Simulation summary

Calculations on the TiN/1.9 nm HfO2/0.7 nm SiO2 gate stack with 3 N in the O layer and 4 Mo in the contact atomic layer with DFT (PBEsol) yield a separation work of 7.29 J/m^2.

Calculations on the TiC/2.5 nm HfO2/0.7 nm SiO2 gate stack with 3 N in the O layer and 4 Ga in the contact atomic layer with DFT (PBE) yield a separation work of 4.61 J/m^2.

With DFT (PBE), we obtain for type-B CoSi2 on silicon doped at 3 × 10²⁰ cm⁻³ with aluminum occupying 1/3 of the sites in plane 0 a separation work of 3.11 J/m^2.